Relaxed structures from a DFT study of interstitial H near the interface of SiO2 on Si(110)

They can include metastable forms and reference structures, such as a clean host or a free molecule. Learned potentials proposed many of the starting structures, and made any amorphous part.

A periodic cell (H13O146Si304, charge -1), relaxed in HSE06:
463
Lattice="10.8886 11.5491 0 -10.8886 11.5491 0 -0.1241 0.8352 31.0585" pbc="T T T"
Si 1.515 4.095 0.546
Si 1.524 15.648 0.547
Si -9.381 11.863 0.648
Si 1.51 11.867 0.64
Si 2.86 6.045 0.698
Si -2.93 6.087 0.652
Si 1.44 7.902 0.682
Si -8.159 9.869 0.739
Si 2.729 9.869 0.731
Si -2.965 13.718 0.675
Si 7.928 13.714 0.656
Si -2.932 17.642 0.66
Si 2.867 17.598 0.697
Si 1.442 19.451 0.686
Si -2.831 9.936 0.821
Si 8.057 9.934 0.816
Si -7.99 13.753 0.806
Si 2.909 13.754 0.79
Si -4.203 8.038 0.873
Si 6.678 8.04 0.878
Si -4.269 11.771 0.865
Si 6.62 11.769 0.853
Si -4.215 15.692 0.88
Si 6.675 15.687 0.871
Si 0.024 4.119 2.444
Si 0.03 15.669 2.445
Si 0.008 0.296 2.512
Si -1.385 2.201 2.456
Si -1.371 6.043 2.46
Si 0.013 11.847 2.509
Si -1.38 13.752 2.462
Si -1.369 17.592 2.463
Si -0.007 7.96 2.557
Si -1.347 9.91 2.627
Si -0.006 19.51 2.559
Si -1.351 21.457 2.626
Si 4.066 6.041 2.715
Si -6.893 9.881 2.722
Si 3.995 9.884 2.714
Si 4.073 17.59 2.713
Si -5.505 7.993 2.792
Si 5.378 7.994 2.794
Si -5.548 11.8 2.792
Si 5.345 11.8 2.784
Si -6.833 13.76 2.816
Si 4.059 13.759 2.806
Si -5.489 15.675 2.808
Si 5.404 15.672 2.802
Si 1.285 4.127 4.481
Si -2.698 6.042 4.466
Si 1.296 7.964 4.535
Si -9.595 11.829 4.518
Si 1.295 11.83 4.516
Si -2.702 13.746 4.467
Si 8.186 13.744 4.464
Si 1.289 15.676 4.48
Si -2.698 17.592 4.467
Si 1.298 19.512 4.538
Si 2.651 6.044 4.569
Si -4.056 7.97 4.61
Si 6.83 7.968 4.609
Si -8.254 9.894 4.599
Si -2.705 9.899 4.563
Si 2.634 9.895 4.591
Si 8.182 9.898 4.562
Si -4.066 11.819 4.591
Si 6.822 11.818 4.587
Si -8.256 13.755 4.633
Si 2.636 13.755 4.626
Si -4.049 15.672 4.614
Si 6.84 15.671 4.611
Si 2.655 17.593 4.566
Si -1.387 2.193 6.427
Si -0.039 4.124 6.43
Si -1.39 6.048 6.431
Si -1.386 13.743 6.427
Si -0.036 15.672 6.428
Si -1.388 17.596 6.431
Si -0.033 0.271 6.462
Si 4.059 6.041 6.465
Si -5.462 7.967 6.498
Si -0.033 7.965 6.474
Si 5.426 7.966 6.497
Si -6.83 9.895 6.48
Si -1.38 9.894 6.494
Si 4.059 9.895 6.47
Si -5.463 11.823 6.487
Si -0.032 11.821 6.46
Si 5.427 11.822 6.483
Si 4.061 13.749 6.495
Si -6.829 13.75 6.5
Si -5.456 15.67 6.497
Si 5.434 15.669 6.495
Si 4.061 17.59 6.464
Si -0.032 19.514 6.476
Si -1.38 21.442 6.494
Si 1.341 4.121 8.354
Si -2.755 6.046 8.358
Si 2.708 6.042 8.388
Si -4.115 7.969 8.423
Si 1.349 7.967 8.384
Si 6.773 7.967 8.423
Si -8.179 9.893 8.409
Si -2.755 9.892 8.401
Si 2.711 9.892 8.397
Si 8.134 9.89 8.4
Si -9.541 11.818 8.378
Si -4.112 11.819 8.406
Si 1.348 11.817 8.376
Si 6.777 11.818 8.404
Si -8.186 13.746 8.41
Si -2.751 13.743 8.355
Si 2.705 13.744 8.406
Si 8.138 13.742 8.356
Si -4.109 15.668 8.412
Si 1.343 15.668 8.351
Si 6.78 15.667 8.412
Si -2.754 17.595 8.357
Si 2.708 17.59 8.386
Si 1.351 19.515 8.387
Si -1.379 2.192 10.273
Si -0.025 4.122 10.275
Si -1.383 6.049 10.272
Si 4.061 6.043 10.315
Si -5.466 7.968 10.35
Si -0.012 7.966 10.308
Si 5.423 7.966 10.35
Si -6.827 9.891 10.34
Si -1.375 9.888 10.305
Si 4.062 9.888 10.324
Si -10.909 11.814 10.298
Si -5.47 11.816 10.325
Si -0.018 11.813 10.299
Si 5.421 11.812 10.323
Si -6.83 13.743 10.328
Si -1.379 13.739 10.27
Si 4.061 13.738 10.323
Si -5.469 15.667 10.327
Si -0.023 15.669 10.271
Si 5.419 15.664 10.327
Si -1.38 17.596 10.269
Si 4.064 17.592 10.312
Si -0.013 19.516 10.31
Si -1.376 21.437 10.306
Si 1.329 4.123 12.206
Si -2.741 6.044 12.195
Si 2.7 6.044 12.23
Si 1.341 7.969 12.243
Si -2.724 9.888 12.23
Si 2.709 9.886 12.247
Si 8.162 9.887 12.229
Si -9.555 11.808 12.23
Si -4.093 11.803 12.228
Si 1.339 11.8 12.228
Si 6.796 11.803 12.229
Si -8.209 13.74 12.228
Si -2.741 13.736 12.192
Si 2.686 13.733 12.226
Si 8.146 13.734 12.194
Si -4.094 15.668 12.23
Si 1.341 15.667 12.194
Si 6.792 15.665 12.231
Si -2.737 17.596 12.191
Si 2.701 17.593 12.223
Si 1.341 19.518 12.248
Si -4.096 7.976 12.27
Si 6.791 7.973 12.273
Si -8.187 9.892 12.266
Si -1.379 2.174 14.106
Si -0.034 4.108 14.126
Si -1.384 6.052 14.107
Si 4.089 6.068 14.131
Si -5.465 11.813 14.139
Si 5.431 11.806 14.14
Si -6.812 13.726 14.113
Si -1.35 13.721 14.081
Si 4.079 13.715 14.113
Si 5.414 15.648 14.139
Si -5.475 15.659 14.136
Si -0.016 15.659 14.11
Si -1.371 17.594 14.098
Si 4.091 17.607 14.123
Si -5.466 7.985 14.201
Si -0.009 7.959 14.178
Si 5.429 7.992 14.206
Si -6.843 9.894 14.213
Si -1.376 9.876 14.158
Si 4.044 9.899 14.187
Si -0.005 11.798 14.163
Si -0.018 19.518 14.177
Si -1.39 21.433 14.166
Si -0.023 23.355 14.153
Si 1.471 4.108 15.941
Si 1.48 15.636 15.93
Si -2.802 17.592 15.95
Si -2.809 6.04 15.971
Si 2.722 6.069 16.028
Si -2.8 9.889 16.038
Si 8.062 9.902 16.035
Si -4.093 11.836 16.042
Si -8.114 13.709 16.049
Si -2.666 13.732 16.005
Si 8.178 13.702 16.029
Si -4.076 15.626 16.018
Si 6.796 15.625 16.036
Si 2.723 17.604 16.017
Si 1.317 7.982 16.129
Si -9.557 11.841 16.087
Si 1.363 11.811 16.088
Si 6.714 11.815 16.104
Si 2.785 13.696 16.053
Si 1.307 19.505 16.139
Si -4.178 7.974 16.183
Si 6.724 7.967 16.189
Si -8.218 9.89 16.16
Si 2.734 9.878 16.153
Si 0.177 4.199 17.834
Si -1.376 5.95 17.79
Si 0.187 15.734 17.823
Si -1.375 17.475 17.767
Si -1.251 2.33 17.902
Si 4.079 5.959 17.942
Si -1.454 9.963 17.938
Si -1.234 13.868 17.896
Si 4.049 17.497 17.95
Si -1.479 21.515 17.931
Si -0.184 7.971 17.987
Si 5.321 11.638 18.046
Si -5.429 11.777 17.982
Si -0.025 11.818 18.018
Si -6.746 13.719 17.977
Si 4.133 13.681 17.994
Si -5.4 15.635 17.963
Si 5.46 15.613 17.978
Si -0.216 19.51 17.974
Si -0.049 23.369 18.014
Si -5.611 7.919 18.148
Si 5.291 7.939 18.138
Si -6.903 9.96 18.15
Si 3.736 9.781 18.341
H 2.631 8.728 18.615
O -2.295 5.511 19.095
H 3.194 13.787 19.149
O -2.257 14.298 19.121
O 8.623 14.311 19.13
O -2.28 17.045 19.084
H -7.643 13.739 19.17
O 0.993 4.353 19.273
O 3.189 5.811 19.315
O -2.343 10.1 19.328
O 8.548 10.104 19.334
O -4.463 11.693 19.314
O 6.393 11.65 19.314
O -4.489 15.648 19.348
O 0.997 15.881 19.267
O 3.119 17.442 19.305
O -10.034 11.605 19.378
O 0.824 11.636 19.412
O 6.384 15.659 19.354
O -7.773 10.278 19.533
O 6.106 7.644 19.578
O -4.809 7.668 19.585
Si -2.925 4.137 19.679
O 3.237 10.649 19.742
Si -2.909 15.675 19.675
Si 1.936 5.315 20.181
Si -3.447 10.844 20.231
Si 7.419 10.829 20.231
Si 1.908 16.859 20.183
Si 0.371 7.962 20.253
Si -9.14 10.653 20.332
Si 0.28 19.455 20.253
Si 1.768 10.765 20.409
O 1.137 6.604 20.725
O 1.137 9.308 20.73
O 1.057 18.111 20.744
O 1.037 20.81 20.736
H -1.038 19.457 20.913
H -0.93 7.966 20.954
Si -4.768 8.184 21.108
Si 6.121 8.162 21.097
O -4.209 9.698 21.082
O 6.7 9.669 21.097
O -2.605 4.142 21.239
O -2.579 15.685 21.234
O -2.797 11.885 21.283
O 8.067 11.882 21.278
O 2.473 16.044 21.448
O 2.453 4.486 21.46
O -8.987 11.436 21.733
O -6.243 8.226 21.789
O 4.644 8.215 21.777
O 1.728 11.514 21.838
O -3.894 7.214 22.085
O -3.908 18.742 22.095
O -7.833 13.625 22.35
O -5.968 15.484 22.328
O 4.93 15.51 22.337
O 3.064 13.644 22.39
Si -7.563 15.211 22.504
Si 3.337 15.231 22.513
Si -2.176 4.599 22.701
Si -2.184 16.162 22.701
O -1.703 6.153 22.795
Si -3.173 12.375 22.774
Si 7.682 12.37 22.766
O -4.256 13.561 22.781
O 6.602 13.559 22.776
O -1.707 17.713 22.798
Si -8.843 12.512 22.928
Si 2.035 12.566 23.009
O -0.954 3.701 23.227
Si -2.779 7.269 23.275
O -0.973 15.274 23.265
Si -2.793 18.819 23.28
O 0.672 1.667 23.419
Si -6.422 8.344 23.392
Si 4.458 8.344 23.377
O -2.454 8.862 23.444
Si -4.82 14.956 23.351
Si 6.069 14.958 23.359
O -2.465 20.412 23.44
O 6.999 11.154 23.548
O -1.833 12.802 23.545
O -3.563 15.954 23.543
O -3.543 4.383 23.563
O -3.856 11.159 23.555
O 9.013 12.801 23.552
O 0.716 13.318 23.554
O 3.248 9.328 23.739
O -7.646 9.31 23.755
H 0.409 9.652 23.933
Si -0.711 2.28 23.957
O 2.928 4.023 24.041
O 4.096 6.884 23.994
O -5.045 8.917 24.036
O 5.835 8.902 24.036
Si -0.716 13.862 24.005
O 2.937 15.618 24.044
O 4.115 18.43 24.003
H 0.393 21.136 23.966
Si -3.641 9.711 24.19
Si 7.231 9.709 24.182
O -8.249 11.762 24.236
O 2.666 11.781 24.279
O -3.058 6.848 24.834
O 0.839 9.877 24.757
Si -8.488 10.248 24.767
Si 2.412 10.255 24.767
O -5.549 14.806 24.8
O 5.336 14.817 24.807
O -3.061 18.402 24.843
O 0.83 21.412 24.771
Si -6.991 15.335 25.323
Si 3.897 15.354 25.329
Si 3.6 6.692 25.526
Si 3.603 18.248 25.532
O -0.796 2.529 25.564
O 2.002 6.931 25.642
O -0.845 14.087 25.606
O 2.003 18.484 25.64
O -3.273 9.938 25.745
O 7.609 9.941 25.734
O -0.614 7.12 25.94
O -0.615 18.675 25.945
O -1.863 4.867 26.127
O 4.014 5.223 26.062
Si -2.093 6.466 26.082
O 4.021 16.785 26.081
Si -2.099 18.03 26.094
O -1.882 16.431 26.157
O 2.903 10.032 26.295
O -7.989 10.055 26.296
H -4.214 12.258 26.272
H 6.652 12.252 26.275
O -7.616 14.227 26.302
O 3.257 14.246 26.299
O -6.533 7.845 26.373
O 4.36 7.825 26.377
Si -1.432 3.438 26.743
Si 0.802 7.051 26.712
Si 0.804 18.599 26.712
Si -4.098 10.891 26.776
Si 6.785 10.884 26.774
Si -1.462 15.004 26.779
O 5.344 10.232 26.992
O -5.548 10.253 26.98
Si -6.802 9.276 27.073
Si 4.088 9.257 27.074
O -2.779 7.029 27.431
O 8.144 14.34 27.447
O -2.781 18.599 27.442
O -2.773 14.35 27.473
O -9.497 12.857 27.605
O 1.384 12.86 27.6
O 0.892 5.794 27.706
O 1.014 8.322 27.673
Si -8.226 13.838 27.733
Si 2.654 13.843 27.729
O 0.891 17.334 27.696
O 1.024 19.864 27.679
O -0.392 3.607 27.973
O -0.416 15.166 28.005
O -3.381 10.886 28.221
O 7.516 10.885 28.213
O -1.003 12.03 28.382
O 9.893 12.026 28.385
O 2.188 3.644 28.483
O -1.19 9.432 28.534
O 2.175 15.189 28.492
O -1.181 20.978 28.528
Si 0.808 4.478 28.602
O -7.02 8.897 28.634
O 3.859 8.884 28.636
O -7.132 13.055 28.634
O 3.755 13.059 28.622
Si 0.801 16.031 28.611
O -3.504 4.951 28.738
Si -3.48 6.548 28.796
Si -10.32 12.117 28.777
Si 0.562 12.121 28.773
Si -3.441 14.921 28.831
Si 7.464 14.905 28.804
O -3.496 16.516 28.758
Si -3.479 18.113 28.807
O -4.991 7.127 28.882
Si 0.376 9.183 28.857
O 1.131 10.614 28.936
Si -1.944 10.813 28.901
Si 8.949 10.808 28.897
O -4.966 14.426 28.916
O 5.942 14.396 28.891
O -4.993 18.68 28.891
Si 0.383 20.729 28.86
O 1.138 22.16 28.939
Si -6.133 7.99 29.643
Si 4.749 7.987 29.65
Si -6.092 13.622 29.728
Si 4.804 13.617 29.712
O -2.608 6.988 30.102
O -2.59 14.476 30.145
O 8.31 14.472 30.127
O -2.607 18.555 30.112
O 0.571 4.846 30.161
O -10.188 12.868 30.206
O 0.696 12.871 30.202
O 0.574 16.414 30.166
O 0.505 8.507 30.317
O 0.508 20.055 30.32
O 3.753 18.552 30.446
O 3.751 6.995 30.451
O -2.064 10.895 30.504
O 8.825 10.884 30.5
H 3.544 10.71 30.647
O -5.371 12.458 30.583
O 5.514 12.451 30.574
O -5.375 8.985 30.661
O 5.503 8.984 30.668
H -7.34 10.711 30.657
O -6.907 14.586 30.734
O 3.995 14.588 30.719
H -5.3 16.572 30.809
H 5.589 16.574 30.801
